crystal, space group, case, method, remark, ΔE_sub [eV]
antifluorite Na2O, -, "Li incorporated on the Na sublattice, 1 out of 32", DFT (PBE), -, -0.5
ordered In0.5Ga0.5P0.5As0.5, No. 156, "Ge incorporated on the Ga sublattice (next to 4 As), 1 out of 9", DFT (PBEsol), doubtful, 1.1
Ir3Ge7-type Mo3Sb7, -, "As incorporated on the Sb sublattice (7-fold site), 1 out of 28", r2SCAN meta-GGA, doubtful: it includes the strain energy of another functional's geometry, -0.1
CIn2Te, No. 160, "Bi incorporated on the Te sublattice, 1 out of 7", PBE+D4, doubtful: it includes the strain energy of another functional's geometry, 1.2
Sr2Sc2CAs2, P-6m2, "N substituting for C, 1 in 4", DFT-LDA, doubtful: it includes the strain energy of another functional's geometry, -3.7
CaFH, No. 216, "La incorporated on the Ca sublattice, 1 out of 8", SevenNet-l3i5+D3(BJ) (machine-learned potential), -, -0.2
Li4NiHg2Sn, R3m, "Co substituting for Ni, 1 in 4", DFT (PBEsol), -, 0.8
Ta5NbN3, Cm, "O substituting for N (site 2 of 2), 1 in 9", r2SCAN meta-GGA, -, -0.4